Calculated properties

PET-OMat-S (machine-learned potential) gives neutral V_Ti (10-fold site) in Ti₃Ir₂Si₃ (space group No. 63) (vs. pure elements, 48 atoms/cell) a defect formation energy of 3.1 eV.
r²SCAN+SOC predicts that a neutral Ca-on-Au antisite (3-fold site) in Ca2Au3Sn2 (space group C2/m) (42-atom cell, from the pure elements) (remark: doubtful: it includes the strain energy of another functional's geometry) has a defect formation energy of 0.8 eV.
mBEEF predicts that neutral V_La (site 5 of 5) in MgLa₁₄Bi (space group No. 123) (vs. pure elements, 32 atoms/cell) (remark: doubtful: it includes the strain energy of another functional's geometry) has a defect formation energy of 1.1 eV.
DFT-LDA gives neutral Siᵢ in ordered Sn₀.₃₇₅Ge₀.₄₃₇₅Si₀.₁₈₇₅ (space group No. 6) (vs. pure elements, 32 atoms/cell) (remark: doubtful: it includes the strain energy of another functional's geometry) a defect formation energy of 2.0 eV.